{"formula": "cubic Laves phase Al₂La", "sg": "#227", "case": "r2SCAN structure", "xc": "PBEsol + Boltzmann transport with a constant mean free path", "remark": "the same calculation in r2SCAN missed its lab check", "apparent Hall density at T = 295 K based on the magnitude of the average RH [×10²² cm⁻³]": 3.20, "295 K Hall mobility per nm of MFP [cm² V⁻¹ s⁻¹]": 1.23}
{"formula": "ditantalum boride", "sg": "#140", "case": "r2SCAN structure", "xc": "r²SCAN + Boltzmann transport with a constant mean free path", "remark": "this method missed its lab check; the lattice has imaginary phonons at 295 K in one or more functionals; so anisotropic that a polycrystal's value can lie far from the mean", "apparent Hall density at T = 295 K based on the magnitude of the average RH [×10²² cm⁻³]": 7.59, "295 K Hall mobility per nm of MFP [cm² V⁻¹ s⁻¹]": 0.680}
{"formula": "LuCu₄Al₈", "sg": "#139", "case": "r2SCAN structure", "xc": "HSE06 + Boltzmann transport with a constant mean free path", "remark": "the same calculation in r2SCAN missed its lab check", "apparent Hall density at T = 295 K based on the magnitude of the average RH [×10²² cm⁻³]": 4.22, "295 K Hall mobility per nm of MFP [cm² V⁻¹ s⁻¹]": 0.842}
{"formula": "CaCu5-type YCu₅", "case": "r2SCAN structure", "xc": "PBEsol + Boltzmann transport with a constant mean free path", "remark": "the same calculation in r2SCAN missed its lab check; so anisotropic that a polycrystal's value can lie far from the mean", "apparent Hall density at T = 295 K based on the magnitude of the average RH [×10²² cm⁻³]": 4.08, "295 K Hall mobility per nm of MFP [cm² V⁻¹ s⁻¹]": 1.59}